Simulation summary

Pb3P4 (space group P-43m) / PET-OMat-S (machine-learned potential) / longitudinal sound velocity vl (polycrystalline): 3.004 km/s / transverse elastic wave velocity in the polycrystal: 1.760 km/s / Debye temperature ΘD from the average sound velocity: 190.8 K
ordered SnTe0.25S1.75 (space group P3m1), (0001)-plane biaxial strain: +3%, cell clamped out of plane / r2SCAN+D3(BJ) / average nearest-neighbor distance: 2.631 Å / shortest bond length from Te to its first coordination sphere: 2.883 Å / distance from Te to its farthest first-shell neighbor: 2.883 Å